## AgSn2P3 [Cc]
HSE06 results
computed E_g: 0.36 eV

## ordered Cd0.5Zn0.5Te [R3m]
PBEsol results
computed E_g: 0.73 eV

## LaPdAg2 [R3m]
r²SCAN+D3(BJ)-ATM results
computed E_g: 0.00 eV

## Li2AgBiS4 [I-42m]
PBEsol results
computed E_g: 0.35 eV

## HgPb2Cl4 [C2/m]
r²SCAN+rVV10+SOC results
computed E_g: 1.67 eV

## Zn6S2Te3Se [Cm]
PBEsol results
computed E_g: 0.42 eV

## SrPbZn2O2S2 [P3m1]
rev-vdW-DF2 results
computed E_g: 2.12 eV

## MgMn2O8 [P-3m1]
optB86b-vdW+U results
computed E_g: 1.51 eV

## In2GaP2Sb [I-4m2], at 2 GPa
HSE06 results
computed E_g: 0.95 eV

## BeHg3TeS3 [R3m]
evGW0@r²SCAN results
computed E_g: 1.16 eV

## BaRh2B2 [I4/mmm]
OFR2 results
computed E_g: 0.00 eV

## ZnGaAsS [R3m]
HISS results
computed E_g: 2.40 eV

## W3MoN4 [Pm]
HSE06 results
computed E_g: 0.00 eV

## PbCdSeTe [R3m]
SCAN results
computed E_g: 0.16 eV

## SrO2 (strontium peroxide) [C2/c], biaxial ε_∥ = -1.5%, (001) plane
DD-RSH-CAM results
computed E_g: 7.31 eV

## InGaAlSb3 [C2221]
GW (G₀W₀@r²SCAN) results
computed E_g: 1.12 eV